crystal; case; theory; remark; shortest O–Ir bond length between adsorbate and surface [Å]
oxygen adatom on CN-precovered iridium (111) (6.8 × 10¹⁴ CN per cm²); 1.03 nm² cell; rev-vdW-DF2; "the layer rearranges into a higher form than its reference, and a lower one may exist; the search may have missed a lower arrangement of the layer"; 2.03